Calculated properties

crystal & space group & functional & result \\
\hline
cubic HfO2 & Fm-3m & PBEsol & maximum zone-centre vibrational frequency of the computational cell 701.8 cm⁻¹ \\
cubic Hf3NbN4 & Pm-3m & SevenNet-l3i5 (machine-learned potential) & maximum zone-centre vibrational frequency of the computational cell 514.5 cm⁻¹ \\
tetragonal ordered LiBr0.5Cl0.5 & P4/mmm & RPBE+D3 & maximum zone-centre vibrational frequency of the computational cell 241.6 cm⁻¹; LiCl–LiBr mixing energy (Fm-3m endmembers as reference) 14.21 meV per atom \\
zinc-blende Si0.5Sn0.5 & - & GFN1-xTB (tight binding) & maximum zone-centre vibrational frequency of the computational cell 360.5 cm⁻¹ \\
monoclinic SnGeSTe & Cm & MACE-MPA-0 (machine-learned potential) & maximum zone-centre vibrational frequency of the computational cell 199.4 cm⁻¹ \\
CuAu-ordered GaSb0.5As0.5 & - & r2SCAN & maximum zone-centre vibrational frequency of the computational cell 249.0 cm⁻¹; GaSb–GaAs mixing energy (F-43m endmembers as reference) 33.91 meV per atom \\
trigonal ordered LiSe0.75S0.25 & P3m1 & PBEsol & maximum zone-centre vibrational frequency of the computational cell 343.8 cm⁻¹; LiS–LiSe mixing energy (P63/mmc endmembers as reference) 8.679 meV per atom \\
orthorhombic ordered In0.5Ga0.5Te & I222 & PBE & maximum zone-centre vibrational frequency of the computational cell 198.4 cm⁻¹ \\
tetragonal Ac4O4BrCl3 & I4mm & r2SCAN & maximum zone-centre vibrational frequency of the computational cell 490.6 cm⁻¹; AcOCl–AcOBr mixing energy (P4/nmm endmembers as reference) 5.157 meV per atom \\
Cs2Hg2Sb2Se3S3 & Cm & PET-OMat-S (machine-learned potential) & maximum zone-centre vibrational frequency of the computational cell 274.3 cm⁻¹ \\
AlGa3P4 & P-43m & PET-MAD-S 1.6 (machine-learned potential) & maximum zone-centre vibrational frequency of the computational cell 423.1 cm⁻¹; AlP–GaP mixing energy (F-43m endmembers as reference) 1.303 meV per atom \\
tetragonal Pb4FeRuTa2O12 & I4/mmm & PET-OMat-S (machine-learned potential) & maximum zone-centre vibrational frequency of the computational cell 856.6 cm⁻¹ \\
monoclinic ordered In0.5Ga0.5As & Cm & PBEsol & maximum zone-centre vibrational frequency of the computational cell 244.9 cm⁻¹ \\
Ca2HgSn & I4/mmm & r2SCAN+D3(BJ)-ATM+SOC & maximum zone-centre vibrational frequency of the computational cell 203.4 cm⁻¹ \\
LiAlTe2 & I-42d & r2SCAN & maximum zone-centre vibrational frequency of the computational cell 338.1 cm⁻¹ \\
zinc-blende SiGe & F-43m & PET-OMAD-S (machine-learned potential) & maximum zone-centre vibrational frequency of the computational cell 402.6 cm⁻¹; alloy formation energy referenced to the Fd-3m phases of germanium and silicon 11.48 meV per atom \\
tetragonal ordered HgTe0.5Se0.5 & P-4m2 & PET-MAD-S 1.6+D3(BJ) (machine-learned potential) & maximum zone-centre vibrational frequency of the computational cell 162.7 cm⁻¹; HgTe–HgSe mixing energy (F-43m endmembers as reference) 9.826 meV per atom \\
AlAs & - & PBE & maximum zone-centre vibrational frequency of the computational cell 376.4 cm⁻¹ \\
AlGa5As6 & P31m & PBE & maximum zone-centre vibrational frequency of the computational cell 334.8 cm⁻¹; GaAs–AlAs mixing energy (P63mc endmembers as reference) 1.746 meV per atom \\
Ga4SbP3 & P-43m & GFN1-xTB (tight binding) & maximum zone-centre vibrational frequency of the computational cell 294.4 cm⁻¹ \\
tetragonal HfScN2 & P4/mmm & PET-MAD-S 1.6 (machine-learned potential) & maximum zone-centre vibrational frequency of the computational cell 501.4 cm⁻¹; HfN–ScN mixing energy (Fm-3m endmembers as reference) -69.18 meV per atom \\
trigonal TiO2 & P3_121 & r2SCAN & maximum zone-centre vibrational frequency of the computational cell 990.0 cm⁻¹ \\
monoclinic InAl3AsP3 & Cm & PBEsol & maximum zone-centre vibrational frequency of the computational cell 435.2 cm⁻¹; InAl3P4–InAl3As4 mixing energy (I-42m endmembers as reference) 3.010 meV per atom \\
NaLiC2 & Imm2 & PBEsol & maximum zone-centre vibrational frequency of the computational cell 1880 cm⁻¹; LiC–NaC mixing energy (Immm endmembers as reference) 64.59 meV per atom \\